First-principles data

Calculations on the (100) facet of bismuth orthophosphate (Cmcm) (10.5 Å thin film) with PBEsol yield a surface energy of 0.4 J/m2. Calculations on the (100) surface of Mg2Cd3S3Se2 (Imm2) (6.2 Å film) with r2SCAN yield a surface energy of 0.5 J/m2.